First-principles data

reaction AsH₂Br(g) + e⁻ → AsHBr⁺(g) + H⁻(g) + e⁻; r2SCAN-D4//ωB97X-D3(BJ) (remark: not checked against measurements); thermochemical threshold E_th(0 K) 11.04 eV
gas-phase reaction [GaMe2(NH2)]2 → 2 GaMe2(NH2); a collision-limit estimate on ωB97M-V//PBE0-D3(BJ) (remark: not checked against measurements); log₁₀ of the upper-bound high-pressure-limit rate coefficient in s⁻¹ at 200 °C 0.7; log₁₀ of the upper-bound high-pressure-limit rate coefficient in s⁻¹ at 300 °C 4.1; log₁₀ of the upper-bound high-pressure-limit rate coefficient in s⁻¹ at 400 °C 6.5